Co3 F7 Li3 O1 (space group Cm) by r²SCAN -> magnetization M 0.21 μB/atom
lithium tantalum oxide Li2TaO2 (space group P-3m1), +3% shear strain between [010] and [100] by GGA-PBEsol (remark: doubtful) -> density of electronic states g(E) within roughly 0.2 eV on either side of the Fermi level 0.157 states/eV per atom
Mg1 Sb2 Si1 (space group P4/mmm) by GGA-PBE (remark: doubtful) -> avg. Fermi velocity v_F 9.165 10⁵ m/s
gallium(III) sulfide (space group R-3c) by HSEsol -> calculated lowest direct bandgap 1.347 eV [experiment: Ga2S3 (Cc): band gap 3.4 eV]